First-principles data

compound  symmetry  system  theory  cell volume per atom [Å³ per atom]
In2Al5As4Sb3  R3m  +1.5% uniaxial strain along [0001]  PET-OMat-S (machine-learned potential)  28.1